Computed values

* ordered In0.5Al0.5Sb [P3m1, no. 156]: PBEsol crystal density 5.034 g/cc, average nearest-neighbor distance 2.714 Å, cell length a 4.466 Å, unit cell dimension c 22.07 Å, ⟨d⟩ from the Sb site to its 4 NNs 2.744 Å
* LaY3O6 [Pm]: PBE crystal density 5.739 g/cc, average nearest-neighbor distance 2.280 Å, cell length a 5.960 Å, lattice parameter b 3.709 Å, unit cell dimension c 6.567 Å, conventional unit-cell parameter β 90.83 °
* CO2 (carbon dioxide) [R32, no. 155]: PBE crystal density 2.594 g/cc, average nearest-neighbor distance 1.396 Å, cell length a 6.643 Å, unit cell dimension c 6.634 Å, ⟨d⟩ from the C site to its 4 NNs 1.399 Å [measured: CO2 (solid, Pa-3): density = 1.562 g/cm³ (194.65 K, dry ice)]
* GeHfSe8Ti2 [Pmm2, no. 25]: r2SCAN+rVV10 crystal density 5.549 g/cc, average nearest-neighbor distance 2.507 Å, cell length a 3.597 Å, lattice parameter b 5.154 Å, unit cell dimension c 15.80 Å, average distance from the Se site to its first coordination shell 2.554 Å
* ruthenium molybdenum nitride (RuMoN2) [R-3m, no. 166]: PBEsol crystal density 9.695 g/cc, average nearest-neighbor distance 2.127 Å, cell length a 3.167 Å, unit cell dimension c 13.32 Å, ⟨d⟩ from the Ru site to its 6 NNs 2.115 Å
* C2NbSi [R3m, no. 160]: PBEsol crystal density 4.958 g/cc, average nearest-neighbor distance 1.954 Å, cell length a 3.185 Å, unit cell dimension c 16.59 Å, ⟨d⟩ from the Nb site to its 4 NNs 2.073 Å
* BrPPd2 [P-6m2, no. 187]: rev-vdW-DF2 crystal density 6.295 g/cc, average nearest-neighbor distance 2.387 Å, cell length a 4.064 Å, average distance from the Pd site to its first coordination shell 2.434 Å
* ZrSi4C5 [P3m1]: PBEsol crystal density 3.841 g/cc, average nearest-neighbor distance 1.918 Å, cell length a 3.154 Å, unit cell dimension c 13.23 Å, ⟨d⟩ from the Zr site to its 4 NNs 2.122 Å
* YInN2 [P3m1]: r²SCAN crystal density 7.054 g/cc, average nearest-neighbor distance 2.383 Å, cell length a 3.409 Å, unit cell dimension c 16.26 Å
* niobium vanadium carbide (NbV3C4) [Pm-3m, no. 221]: PBE crystal density 6.315 g/cc, average nearest-neighbor distance 2.129 Å, cell length a 4.259 Å, ⟨d⟩ from the V site to its 6 NNs 2.129 Å
* ordered Nb0.25Ta0.75O2 [Cm, no. 8]: PBEsol crystal density 8.209 g/cc, average nearest-neighbor distance 1.956 Å, cell length a 12.20 Å, lattice parameter b 4.069 Å, unit cell dimension c 6.533 Å, conventional unit-cell parameter β 107.7 °
* calcium lutetium tantalum oxide (Ca2LuTaO6) [P4/mmm, no. 123]: PBE (remark: doubtful) crystal density 6.403 g/cc, average nearest-neighbor distance 2.144 Å, cell length a 4.098 Å, unit cell dimension c 8.217 Å, ⟨d⟩ from the Lu site to its 6 NNs 2.089 Å
* yttrium lutetium fluoride (YLu2F9) [P-3m1, no. 164], uniaxial strain ∥ [11-20]: +1%: PBEsol crystal density 6.021 g/cc, mean lateral strain ε_lat -0.217 %
* AgInTe2 [R-3m]: r²SCAN crystal density 7.289 g/cc, average nearest-neighbor distance 3.000 Å, cell length a 4.255 Å, unit cell dimension c 20.83 Å, minimum pair distance r_min around Ag sites 2.992 Å [measured: AgInTe2 (chalcopyrite, I-42d): density = 6.12 g/cm³ (X-ray)]
* vacancy-ordered double perovskite cesium hexachlorostannate(IV), under biaxial strain of +0.75% in the (001) plane: r²SCAN crystal density 3.443 g/cc, average nearest-neighbor distance 2.731 Å, distance from chlorine to the closest atom in its first coordination shell 2.451 Å, maximum first-shell bond length around chlorine 2.456 Å, out-of-plane strain ε⊥ for the (001) orientation -0.738 %
* Cr3CoPdNi intermetallic [P4mm, no. 99]: PBE (remark: doubtful) crystal density 8.329 g/cc, average nearest-neighbor distance 2.494 Å, cell length a 3.068 Å, unit cell dimension c 8.049 Å, average distance from the Cr site to its first coordination shell 2.539 Å
* Hf2SiN4 [Cc]: PBE crystal density 8.775 g/cc, average nearest-neighbor distance 1.890 Å, cell length a 6.747 Å, lattice parameter b 10.50 Å, unit cell dimension c 5.769 Å, conventional unit-cell parameter β 125.2 °
* B2 ScRu [Pm-3m], -1.5% biaxial strain in the (001) plane: PBE crystal density 7.442 g/cc, average nearest-neighbor distance 2.767 Å, distance from ruthenium to the closest atom in its first coordination shell 2.767 Å, maximum first-shell bond length around ruthenium 2.767 Å, out-of-plane strain ε⊥ for the (001) orientation 1.224 % [measured: unstrained ScRu (B2, Pm-3m): density = 7.4 g/cm³]
* barium lead tin oxide (BaPbSn2O6) [P42/mcm, no. 132]: PBE crystal density 7.832 g/cc, average nearest-neighbor distance 2.222 Å, cell length a 5.846 Å, unit cell dimension c 8.410 Å
* FeMo [Pm-3m]: PBE crystal density 9.258 g/cc, average nearest-neighbor distance 2.605 Å, cell length a 3.008 Å, ⟨d⟩ from the Fe site to its 8 NNs 2.605 Å [measured: FeMo (P42/mnm): density = 9 g/cm³]
* strontium titanium zirconium oxide (SrTi2ZrO6) [P4/mmm, no. 123]: PBEsol crystal density 5.416 g/cc, average nearest-neighbor distance 2.059 Å, cell length a 3.856 Å, unit cell dimension c 7.642 Å, ⟨d⟩ from the Zr site to its 12 NNs 2.626 Å
* Ge2NiPd5Si [Pm, no. 6]: PBE crystal density 9.526 g/cc, average nearest-neighbor distance 2.465 Å, cell length a 6.673 Å, lattice parameter b 3.419 Å, unit cell dimension c 6.695 Å, conventional unit-cell parameter β 119.3 °
* GaGe2S5Sb [P3m1, no. 156]: rev-vdW-DF2 crystal density 4.422 g/cc, average nearest-neighbor distance 2.607 Å, cell length a 3.767 Å, unit cell dimension c 15.19 Å, average distance from the S site to its first coordination shell 2.675 Å
* rubidium aluminum hydride (RbAlH4) [I-4m2, no. 119]: PBEsol crystal density 1.971 g/cc, unit cell dimension c 4.134 Å